Calculated properties

Compound & Symmetry & Case & Functional & Remark & Result \\
\hline
Ca4Rh2NiPdZn2 & Cm & - & AM05 & doubtful: it includes the strain energy of another functional's geometry & formation energy from the elements -0.39 eV per atom \\
NaBaSF & P4/nmm, #129 & +3.6% uniaxial strain along [001], other dimensions held & MACE-MPA-0 (machine-learned potential) & - & energy difference ΔE with respect to the unstrained lattice 6.081 meV per atom; uniaxial stress σ (positive in tension) 2.257 GPa \\
CrAl2Ga2 & Fmmm, #69 & - & HISS & - & Debye temperature from elastic constants 522.8 K \\
K4H3F & I4/mmm, #139 & - & r2SCAN+D3(BJ) & - & volume per atom 20.8 Å3/atom \\
Ag2CdSiSe2Te2 & C2, #5 & - & PBEsol & - & calculated bandgap energy 0.33 eV \\
ordered Sb2Se2Te0.5S0.5 & P2/m, #10 & -1.5% biaxial strain in the (001) plane & r2SCAN+D3(BJ) & - & a-axis lattice constant 6.866 angstrom; cell parameter along the b axis 3.982 angstrom; cell length c 10.14 angstrom; ρ 5.900 g/cm³; mean NN distance 2.795 angstrom; shortest Te–X distance (X in the first shell) 3.028 angstrom \\
ordered Mg0.25Hg0.75S & C2/m, #12 & - & r²SCAN & - & lowest optical-branch frequency at the BZ center (negative for an imaginary mode) -78.85 cm^-1 \\
WNbGe2Si2 & Cm, #8 & - & WC & doubtful: it includes the strain energy of another functional's geometry & formation energy from the elements -0.31 eV per atom \\